Ga-Zn-O in the amorphous phase (Ga:Zn at. ratio 1:2), O atom (bonded to 4 Zn at 1.94 to 2.03 Å), defect-free, quenched sample 2
functional: r2SCAN with semicore states
remark: such values missed their lab check; a learned potential made the glass
¹⁷O quadrupolar coupling constant C_Q: -1.96 MHz